With HSE06 on r2SCAN geometries, we obtain for an O atom (bonded to 1 In and 2 Ga; 2.92 Å from the defect) at an O vacancy (charge 0; the missing O was bonded to 3 Ga; nearest metals Ga at 1.5 Å, Ga at 1.6 Å, Ga at 2.3 Å, In at 3.1 Å and Ga at 3.4 Å) in amorphous indium-gallium oxide (1:5 In:Ga) (remark: such values missed their lab check; a learned potential made the glass; the sign means little, as η is near 1) a quadrupole coupling C_Q of ¹⁷O of 5.67 MHz.

Calculations on an O atom (bonded to 2 In and 2 Zn at 2.06 to 2.41 Å) in amorphous indium-zinc oxide (1:1 In:Zn) (defect-free, quenched sample 1) with LAK on r2SCAN geometries (remark: such values missed their lab check; a learned potential made the glass) yield a quadrupole coupling C_Q of ¹⁷O of -1.39 MHz.

Calculations on an O atom (bonded to 1 Ga and 2 Zn; 2.95 Å from the defect) at an O vacancy holding two H (charge +2; as one H on metal and a hydroxyl; the missing O was bonded to 2 Ga and 1 Zn; nearest metals Ga at 1.8 Å, Ga at 1.9 Å, Zn at 2.3 Å, Zn at 2.7 Å and Zn at 3.6 Å) in amorphous gallium-zinc oxide (1:2 Ga:Zn) with HSE06 on r2SCAN geometries (remark: such values missed their lab check; a learned potential made the glass; the sign means little, as η is near 1) yield a quadrupole coupling C_Q of ¹⁷O of 4.85 MHz.

Calculations on an O atom (bonded to 1 In and 2 Zn at 1.85 to 2.07 Å) in InGaZnO4 (amorphous, low density, 4.75 g/cm³) (defect-free, quenched sample 3) with HSE06 on r2SCAN geometries (remark: such values missed their lab check; a learned potential made the glass) yield a quadrupole coupling C_Q of ¹⁷O of 5.07 MHz.

Calculations on an O atom (bonded to 3 In; 2.68 Å from the defect) at an O vacancy (charge +2; the missing O was bonded to 4 In; nearest metals In at 2.2 Å, In at 2.2 Å, In at 2.7 Å, In at 3.4 Å and In at 3.7 Å) in amorphous 4:1:1 indium-gallium-zinc oxide with LAK on r2SCAN geometries (remark: such values missed their lab check; a learned potential made the glass; includes a lasting rearrangement of the glass) yield a quadrupole coupling C_Q of ¹⁷O of 4.27 MHz.

With HSE06 on r2SCAN geometries, we obtain for an O atom (bonded to 3 In; 1.68 Å from the defect) at interstitial H (charge -1; as a hydroxyl; nearest metals In at 2.6 Å, In at 2.6 Å, In at 2.8 Å, In at 2.9 Å and In at 3.0 Å) in In2O3 in the amorphous state (remark: such values missed their lab check; a learned potential made the glass; it may ionize in a larger cell; metals trap two of the electrons, and in HSE06 such forms are almost never as stable as charge +1; includes a lasting rearrangement of the glass) a quadrupole coupling C_Q of ¹⁷O of 5.19 MHz.

With r2SCAN meta-GGA, we obtain for an O atom (bonded to 4 In; 3.70 Å from the defect) at an O vacancy (charge +2; the missing O was bonded to 3 In and 1 Ga; nearest metals In at 2.0 Å, In at 2.4 Å, In at 2.7 Å, Ga at 2.9 Å and In at 3.2 Å) in amorphous 4:2:3 indium-gallium-zinc oxide (remark: such values missed their lab check; a learned potential made the glass) a quadrupole coupling C_Q of ¹⁷O of -2.05 MHz and a field-gradient asymmetry η of 0.44.

With HSE06 on r2SCAN geometries, we obtain for an O atom (of a hydroxyl; neighbours Ga at 1.94 Å (which has 5 O), Ga at 2.01 Å (5 O); H at 0.983 Å; 0.98 Å from the defect) at interstitial H (charge +1; as a hydroxyl; nearest metals Ga at 2.4 Å, Ga at 2.5 Å, Zn at 2.8 Å, Zn at 2.9 Å and Zn at 3.3 Å) in amorphous gallium-zinc oxide (2:1 Ga:Zn) (remark: such values missed their lab check; a learned potential made the glass; includes a lasting rearrangement of the glass; the sign means little, as η is near 1) a quadrupole coupling C_Q of ¹⁷O of 5.98 MHz and a field-gradient asymmetry η of 0.86.

Calculations on an O atom (bonded to 1 In, 1 Ga and 2 Zn; 3.50 Å from the defect) at an O vacancy (charge +2; the missing O was bonded to 2 In and 2 Zn; nearest metals In at 2.2 Å, Zn at 2.2 Å, Zn at 2.2 Å, In at 2.3 Å and Zn at 3.6 Å) in amorphous 5:1:6 indium-gallium-zinc oxide with r2SCAN meta-GGA (remark: such values missed their lab check; a learned potential made the glass; includes a lasting rearrangement of the glass) yield a quadrupole coupling C_Q of ¹⁷O of -1.64 MHz and a field-gradient asymmetry η of 0.45.

Calculations on an O atom (bonded to 3 Ga at 1.87 to 1.88 Å) in amorphous 1:3:2 indium-gallium-zinc oxide (defect-free, quenched sample 4) with HSE06 on r2SCAN geometries (remark: such values missed their lab check; a learned potential made the glass) yield a quadrupole coupling C_Q of ¹⁷O of 6.14 MHz.

Calculations on an O atom (bonded to 2 In and 2 Ga at 1.88 to 2.43 Å) in amorphous In-Ga-Zn oxide (In:Ga:Zn = 2:2:1) (defect-free, quenched sample 3) with r2SCAN meta-GGA (remark: such values missed their lab check; a learned potential made the glass) yield a quadrupole coupling C_Q of ¹⁷O of 1.25 MHz and a field-gradient asymmetry η of 0.46.

Calculations on an O atom (bonded to 1 Ga and 3 Zn; 2.83 Å from the defect) at an O vacancy holding one H (charge +1; as H on metal; the missing O was bonded to 2 Ga and 1 Zn; nearest metals Ga at 1.7 Å, Zn at 1.8 Å, Ga at 3.0 Å, Zn at 3.5 Å and Zn at 3.5 Å) in amorphous gallium-zinc oxide (1:5 Ga:Zn) with r2SCAN meta-GGA (remark: such values missed their lab check; a learned potential made the glass; includes a lasting rearrangement of the glass) yield a quadrupole coupling C_Q of ¹⁷O of 2.81 MHz and a field-gradient asymmetry η of 0.76.

Calculations on an O atom (bonded to 4 In at 2.14 to 2.34 Å) in amorphous 10:1:1 indium-gallium-zinc oxide (defect-free, quenched sample 1) with LAK on r2SCAN geometries (remark: such values missed their lab check; a learned potential made the glass) yield a quadrupole coupling C_Q of ¹⁷O of 1.04 MHz.

Calculations on an O atom (bonded to 2 In and 1 Ga; 2.85 Å from the defect) at an O vacancy holding two H (charge +2; as one H on metal and a hydroxyl; the missing O was bonded to 2 In and 1 Zn; nearest metals In at 2.0 Å, In at 2.1 Å, Zn at 2.3 Å, In at 3.2 Å and Zn at 3.3 Å) in amorphous 5:1:3 indium-gallium-zinc oxide with LAK on r2SCAN geometries (remark: such values missed their lab check; a learned potential made the glass) yield a quadrupole coupling C_Q of ¹⁷O of 4.08 MHz.

With LAK on r2SCAN geometries, we obtain for an O atom (bonded to 4 Zn; 2.57 Å from the defect) at an O vacancy holding one H (charge +1; as H on metal; the missing O was bonded to 4 Zn; nearest metals Zn at 1.8 Å, Zn at 1.8 Å, Zn at 2.4 Å, Zn at 2.9 Å and Zn at 3.1 Å) in amorphous In-Zn oxide (In:Zn = 1:5) (remark: such values missed their lab check; a learned potential made the glass) a quadrupole coupling C_Q of ¹⁷O of 2.58 MHz.

With LAK on r2SCAN geometries, we obtain for an O atom (bonded to 3 In and 1 Zn at 1.99 to 2.18 Å) in amorphous 3:1:2 indium-gallium-zinc oxide (defect-free, quenched sample 5) (remark: such values missed their lab check; a learned potential made the glass; the sign means little, as η is near 1) a quadrupole coupling C_Q of ¹⁷O of 1.37 MHz.

Calculations on an O atom (bonded to 3 In; to 3 In and 1 Ga without the defect; 1.75 Å from the defect) at interstitial H (charge -1; as a hydroxyl; nearest metals Ga at 2.5 Å, In at 2.7 Å, In at 3.0 Å, In at 3.0 Å and In at 3.3 Å) in amorphous 3:1:1 indium-gallium-zinc oxide with r2SCAN meta-GGA (remark: such values missed their lab check; a learned potential made the glass; it may ionize in a larger cell; metals trap two of the electrons, and in HSE06 such forms are almost never as stable as charge +1; includes a lasting rearrangement of the glass) yield a quadrupole coupling C_Q of ¹⁷O of 3.33 MHz and a field-gradient asymmetry η of 0.17.

With r2SCAN meta-GGA, we obtain for an O atom (bonded to 2 In and 2 Zn; 2.84 Å from the defect) at an O vacancy holding one H (charge +1; as H on metal; the missing O was bonded to 1 In and 2 Zn; nearest metals Zn at 1.9 Å, In at 2.1 Å, Zn at 2.4 Å, Zn at 3.0 Å and Zn at 3.0 Å) in amorphous In-Ga-Zn oxide (In:Ga:Zn = 1:3:6) (remark: such values missed their lab check; a learned potential made the glass) a quadrupole coupling C_Q of ¹⁷O of -3.05 MHz and a field-gradient asymmetry η of 0.64.

Calculations on an O atom (bonded to 3 Ga at 1.85 to 1.98 Å) in amorphous Ga2O3 (defect-free, quenched sample 2) with r2SCAN meta-GGA (remark: such values missed their lab check; a learned potential made the glass) yield a quadrupole coupling C_Q of ¹⁷O of 3.88 MHz and a field-gradient asymmetry η of 0.77.

Calculations on an O atom (bonded to 1 In, 1 Ga and 1 Zn; 3.27 Å from the defect) at interstitial H (charge -1; as a hydroxyl; nearest metals Zn at 2.3 Å, In at 2.5 Å, In at 2.8 Å, Zn at 2.8 Å and Ga at 3.1 Å) in amorphous 1:1:2 indium-gallium-zinc oxide with r2SCAN meta-GGA (remark: such values missed their lab check; a learned potential made the glass; it may ionize in a larger cell; metals trap two of the electrons, and in HSE06 such forms are almost never as stable as charge +1; includes a lasting rearrangement of the glass) yield a quadrupole coupling C_Q of ¹⁷O of -2.91 MHz and a field-gradient asymmetry η of 0.72.

Calculations on an O atom (bonded to 2 In, 1 Ga and 1 Zn at 1.78 to 2.47 Å) in amorphous 3:2:1 indium-gallium-zinc oxide (defect-free, quenched sample 2) with LAK on r2SCAN geometries (remark: such values missed their lab check; a learned potential made the glass) yield a quadrupole coupling C_Q of ¹⁷O of 4.17 MHz.

Calculations on an O atom (bonded to 2 In and 2 Zn at 1.98 to 2.29 Å) in amorphous indium-zinc oxide (1:3 In:Zn) (defect-free, quenched sample 4) with LAK on r2SCAN geometries (remark: such values missed their lab check; a learned potential made the glass) yield a quadrupole coupling C_Q of ¹⁷O of 2.71 MHz.

With r2SCAN meta-GGA, we obtain for an O atom (bonded to 2 In and 2 Ga; 2.71 Å from the defect) at an O vacancy holding one H (charge +1; as H on metal; the missing O was bonded to 1 In and 3 Ga; nearest metals Ga at 2.1 Å, Ga at 2.1 Å, In at 2.2 Å, Ga at 2.4 Å and Ga at 3.2 Å) in amorphous indium-gallium oxide (1:2 In:Ga) (remark: such values missed their lab check; a learned potential made the glass) a quadrupole coupling C_Q of ¹⁷O of 1.66 MHz and a field-gradient asymmetry η of 0.15.

Calculations on an O atom (bonded to 3 In; 2.75 Å from the defect) at an O vacancy holding one H (charge +1; as H on metal; the missing O was bonded to 2 In and 2 Zn; nearest metals Zn at 1.8 Å, Zn at 2.0 Å, In at 2.3 Å, In at 2.6 Å and Ga at 3.4 Å) in amorphous In-Ga-Zn oxide (In:Ga:Zn = 2:1:1) with HSE06 on r2SCAN geometries (remark: such values missed their lab check; a learned potential made the glass; the sign means little, as η is near 1) yield a quadrupole coupling C_Q of ¹⁷O of 3.94 MHz.